vdW-DF3-opt1 predicts that the (100) surface of La2Cu2O5 [Pbam] (5.4 Å film) (remark: doubtful: it includes the strain energy of another functional's geometry) has a surface formation energy of 1.72 J m-2.

MACE-MPA-0 (machine-learned potential) predicts that the (001) facet of FeCu$_8$ intermetallic [#139] (7.1 Å thick) (remark: not the ground state) has a surface formation energy of 1.43 J m-2.

PET-OMAD-S (machine-learned potential) predicts that the (10-10) surface of Cd3SSeTe [P63mc] (3.8 Å film) has a surface formation energy of 0.24 J m-2.

DFT-LDA predicts that the (100) facet of CaScTaIr$_2$ intermetallic [#119] (6.5 Å thick) (remark: doubtful: it includes the strain energy of another functional's geometry) has a surface formation energy of 1.80 J m-2.